Ru₄TiBa₆CsO₁₈ in P3̄m1 | r²SCAN+rVV10 (remark: the magnetic order is undecided) | magnetic moment per atom: 0.03 Bohr magnetons per atom
La7Sc8ThO24 in P1 | r2SCAN meta-GGA | bulk modulus B: 153 GPa